Calculated properties

Hole carriers in wolframite-type VInO4 was studied in r2SCAN+SOC, where its S (300 K, doping 1e+18 cm⁻³) equals 615 uV/K, its S (300 K, doping 1e+19 cm⁻³) equals 418 uV/K, its S (300 K, doping 1e+20 cm⁻³) equals 237 uV/K and its S (300 K, doping 1e+21 cm⁻³) equals 105 uV/K. Conduction electrons in tetragonal MoIn2O6 (space group No. 136) was studied in HSE06+SOC, where its S (300 K, doping 1e+18 cm⁻³) equals -454 uV/K, its S (300 K, doping 1e+19 cm⁻³) equals -260 uV/K, its S (300 K, doping 1e+20 cm⁻³) equals -99 uV/K and its S (300 K, doping 1e+21 cm⁻³) equals -29 uV/K. Within HSE06+SOC, electrons in wurtzite CuI (space group P63mc) is found to have a S (300 K, doping 1e+18 cm⁻³) of -285 uV/K, a S (300 K, doping 1e+19 cm⁻³) of -115 uV/K and a S (300 K, doping 1e+20 cm⁻³) of -30 uV/K. Within r2SCAN+SOC, hole carriers in aragonite-type SrCO3 is found to have a S (300 K, doping 1e+18 cm⁻³) of 705 uV/K, a S (300 K, doping 1e+19 cm⁻³) of 507 uV/K, a S (300 K, doping 1e+20 cm⁻³) of 310 uV/K and a S (300 K, doping 1e+21 cm⁻³) of 126 uV/K. Conduction electrons in orthorhombic ScCuCaTe2Se (space group No. 63) was studied in r2SCAN+SOC (remark: The undoped crystal's own electrons and holes change the coefficient by 10 μV/K or more up to 10¹⁸ per cm³ at 600 K and up to 10¹⁹ at 900 K, and the second set's often at heavier doping and lower temperature too. Those values, of which some even have their sign reversed, hang on the gap, and on giving electrons and holes the same relaxation time. r2SCAN usually makes a gap too narrow. HSE06 gives these bands a gap of 0.84 eV), where its S (300 K, doping 1e+18 cm⁻³) equals -445 uV/K, its S (300 K, doping 1e+19 cm⁻³) equals -252 uV/K, its S (300 K, doping 1e+20 cm⁻³) equals -96 uV/K and its S (300 K, doping 1e+21 cm⁻³) equals -37 uV/K. Hole carriers in orthorhombic ordered In0.5Al0.5N (space group No. 33) was studied in HSE06+SOC, where its S (300 K, doping 1e+18 cm⁻³) equals 647 uV/K, its S (300 K, doping 1e+19 cm⁻³) equals 451 uV/K, its S (300 K, doping 1e+20 cm⁻³) equals 267 uV/K and its S (300 K, doping 1e+21 cm⁻³) equals 116 uV/K. Within HSE06+SOC, hole carriers in trigonal ScYTeO6 (space group No. 163) (remark: The holes are so heavy that they may hop rather than move in bands, which the calculation assumes) is found to have a S (300 K, doping 1e+18 cm⁻³) of 804 uV/K, a S (300 K, doping 1e+19 cm⁻³) of 606 uV/K, a S (300 K, doping 1e+20 cm⁻³) of 408 uV/K and a S (300 K, doping 1e+21 cm⁻³) of 218 uV/K. Hole carriers in baylissite (K2Mg(CO3)2·4H2O) was studied in r2SCAN+SOC (remark: The holes are so heavy that they may hop rather than move in bands, which the calculation assumes), where its S (300 K, doping 1e+18 cm⁻³) equals 841 uV/K, its S (300 K, doping 1e+19 cm⁻³) equals 643 uV/K, its S (300 K, doping 1e+20 cm⁻³) equals 445 uV/K and its S (300 K, doping 1e+21 cm⁻³) equals 246 uV/K. Conduction electrons in rhombohedral RbBrO3 (space group No. 160) was studied in HSE06+SOC, where its S (300 K, doping 1e+18 cm⁻³) equals -464 uV/K, its S (300 K, doping 1e+19 cm⁻³) equals -270 uV/K, its S (300 K, doping 1e+20 cm⁻³) equals -112 uV/K and its S (300 K, doping 1e+21 cm⁻³) equals -46 uV/K. Within HSE06+SOC, electrons in orthorhombic SiP2 (space group Pbam) is found to have a S (300 K, doping 1e+18 cm⁻³) of -540 uV/K, a S (300 K, doping 1e+19 cm⁻³) of -345 uV/K, a S (300 K, doping 1e+20 cm⁻³) of -173 uV/K and a S (300 K, doping 1e+21 cm⁻³) of -60 uV/K. Conduction electrons in trigonal Mo2WS6 (space group No. 156) was studied in r2SCAN+SOC (remark: The undoped crystal's own electrons and holes change the coefficient by 10 μV/K or more up to 10¹⁸ per cm³ at 900 K, and the second set's often at heavier doping and lower temperature too. Those values hang on the gap, and on giving electrons and holes the same relaxation time. r2SCAN usually makes a gap too narrow. HSE06 gives these bands a gap of 1.45 eV), where its S (300 K, doping 1e+18 cm⁻³) equals -613 uV/K, its S (300 K, doping 1e+19 cm⁻³) equals -415 uV/K, its S (300 K, doping 1e+20 cm⁻³) equals -225 uV/K and its S (300 K, doping 1e+21 cm⁻³) equals -74 uV/K. Hole carriers in orthorhombic Bi2ZnBa2 (space group No. 72) was studied in HSE06+SOC, where its S (300 K, doping 1e+18 cm⁻³) equals 23 uV/K, its S (300 K, doping 1e+19 cm⁻³) equals 29 uV/K, its S (300 K, doping 1e+20 cm⁻³) equals 52 uV/K and its S (300 K, doping 1e+21 cm⁻³) equals 17 uV/K. Within HSE06+SOC, holes in IrAsP (space group P21/c) is found to have a S (300 K, doping 1e+18 cm⁻³) of 448 uV/K, a S (300 K, doping 1e+19 cm⁻³) of 256 uV/K, a S (300 K, doping 1e+20 cm⁻³) of 110 uV/K and a S (300 K, doping 1e+21 cm⁻³) of 50 uV/K. Within r2SCAN+SOC, hole carriers in hexagonal Ba3Ti3O12B2 (space group No. 189) (remark: The holes are so heavy that they may hop rather than move in bands, which the calculation assumes) is found to have a S (300 K, doping 1e+18 cm⁻³) of 760 uV/K, a S (300 K, doping 1e+19 cm⁻³) of 561 uV/K, a S (300 K, doping 1e+20 cm⁻³) of 364 uV/K and a S (300 K, doping 1e+21 cm⁻³) of 170 uV/K. Within HSE06+SOC, electrons in BaGeS2 (space group P21/c) is found to have a S (300 K, doping 1e+18 cm⁻³) of -525 uV/K, a S (300 K, doping 1e+19 cm⁻³) of -329 uV/K, a S (300 K, doping 1e+20 cm⁻³) of -155 uV/K and a S (300 K, doping 1e+21 cm⁻³) of -69 uV/K. Conduction electrons in monoclinic ordered GeSe1.5S0.5 (space group No. 8) was studied in HSE06+SOC, where its S (300 K, doping 1e+18 cm⁻³) equals -406 uV/K, its S (300 K, doping 1e+19 cm⁻³) equals -215 uV/K and its S (300 K, doping 1e+20 cm⁻³) equals -70 uV/K. Within r2SCAN+SOC, conduction electrons in tetragonal Cd2OTe (space group No. 122) (remark: The undoped crystal's own electrons and holes change the coefficient by 10 μV/K or more up to 10¹⁸ per cm³ at 300 K, up to 10¹⁹ at 600 K and up to 10¹⁹ at 900 K, and the second set's often at heavier doping and lower temperature too. Those values hang on the gap, and on giving electrons and holes the same relaxation time. r2SCAN usually makes a gap too narrow. HSE06 gives these bands a gap of 0.41 eV) is found to have a S (300 K, doping 1e+18 cm⁻³) of -77 uV/K and a S (300 K, doping 1e+19 cm⁻³) of -48 uV/K. Hole carriers in tetragonal NbGaSr2O6 (space group No. 87) was studied in HSE06+SOC, where its S (300 K, doping 1e+18 cm⁻³) equals 718 uV/K, its S (300 K, doping 1e+19 cm⁻³) equals 520 uV/K, its S (300 K, doping 1e+20 cm⁻³) equals 323 uV/K and its S (300 K, doping 1e+21 cm⁻³) equals 138 uV/K. Within HSE06+SOC, conduction electrons in cubic ordered CdTe0.875Se0.125 (space group No. 216) is found to have a S (300 K, doping 1e+18 cm⁻³) of -211 uV/K and a S (300 K, doping 1e+19 cm⁻³) of -71 uV/K. Electrons in Cu2MgSnS4 (space group I-42m) was studied in r2SCAN+SOC (remark: The undoped crystal's own electrons and holes change the coefficient by 10 μV/K or more up to 10¹⁸ per cm³ at 900 K, and the second set's often at heavier doping and lower temperature too. Those values hang on the gap, and on giving electrons and holes the same relaxation time. r2SCAN usually makes a gap too narrow. HSE06 gives these bands a gap of 1.47 eV), where its S (300 K, doping 1e+18 cm⁻³) equals -274 uV/K, its S (300 K, doping 1e+19 cm⁻³) equals -110 uV/K and its S (300 K, doping 1e+20 cm⁻³) equals -34 uV/K. Holes in AgGe2BO6 (space group C2/c) was studied in HSE06+SOC (remark: The holes are so heavy that they may hop rather than move in bands, which the calculation assumes), where its S (300 K, doping 1e+18 cm⁻³) equals 805 uV/K, its S (300 K, doping 1e+19 cm⁻³) equals 607 uV/K, its S (300 K, doping 1e+20 cm⁻³) equals 408 uV/K and its S (300 K, doping 1e+21 cm⁻³) equals 207 uV/K. Within HSE06+SOC, hole carriers in trigonal Cu2YLiP2 (space group No. 164) is found to have a S (300 K, doping 1e+18 cm⁻³) of -12 uV/K, a S (300 K, doping 1e+19 cm⁻³) of -12 uV/K, a S (300 K, doping 1e+20 cm⁻³) of -8 uV/K and a S (300 K, doping 1e+21 cm⁻³) of 26 uV/K. Within HSE06+SOC, hole carriers in orthorhombic CeBaO3 (space group No. 74) is found to have a S (300 K, doping 1e+18 cm⁻³) of 545 uV/K, a S (300 K, doping 1e+19 cm⁻³) of 350 uV/K, a S (300 K, doping 1e+20 cm⁻³) of 184 uV/K and a S (300 K, doping 1e+21 cm⁻³) of 92 uV/K. Hole carriers in monoclinic ScBaNaSi2O7 (space group No. 11) was studied in HSE06+SOC, where its S (300 K, doping 1e+18 cm⁻³) equals 683 uV/K, its S (300 K, doping 1e+19 cm⁻³) equals 485 uV/K, its S (300 K, doping 1e+20 cm⁻³) equals 290 uV/K and its S (300 K, doping 1e+21 cm⁻³) equals 110 uV/K.